Computed values

Task: estimate the BEEF-vdW on rev-vdW-DF2 geometries result for an ordered monolayer of the carboxylic acid C9H18O2 (R-COOH → RCOO* + H*, R = octyl, H* on a surface anion) on bare RuO2(110) (3.4 molecules per nm², 2 per cell) (remark: not checked against measurements; r2SCAN+rVV10's magnetism here may be an artefact; without spin, though the layer may be magnetic).
Answer: reaction energy per molecule (from the uncoated surface and the gas, negative if favourable) -2.42 eV

Task: estimate the optB88-vdW on rev-vdW-DF2 geometries result for an ordered monolayer of the carboxylic acid C5H10O2 (R-COOH → RCOO* + ½ H2, R = butyl) on bare θ-TaN(0001), ending in Ta (4.48 molecules per nm², 1 per cell) (remark: not checked against measurements; the uncoated surface has a lower, rebuilt form; a carboxylate has bent over, and binds through its carbon too).
Answer: reaction energy per molecule (from the uncoated surface and the gas, negative if favourable) -3.53 eV

Task: estimate the BEEF-vdW on rev-vdW-DF2 geometries result for an ordered monolayer of the phosphonic acid C12H27O3P (R-PO(OH)2 → RPO3* + H2, R = dodecyl) on bare Rh(111) (4.6 molecules per nm², 2 per cell) (remark: not checked against measurements).
Answer: reaction energy per molecule (from the uncoated surface and the gas, negative if favourable) -0.85 eV and work function of the uncoated surface 5.36 eV

Task: estimate the r2SCAN+rVV10 on rev-vdW-DF2 geometries result for an ordered monolayer of the carboxylic acid C13H23F3O2 (R-COOH → RCOO* + ½ H2, R = 12,12,12-trifluorododecyl) on bare Au(111) (3.43 molecules per nm², 1 per cell) (remark: not checked against measurements; without the herringbone reconstruction).
Answer: reaction energy per molecule (from the uncoated surface and the gas, negative if favourable) -0.77 eV and work function of the uncoated surface 5.26 eV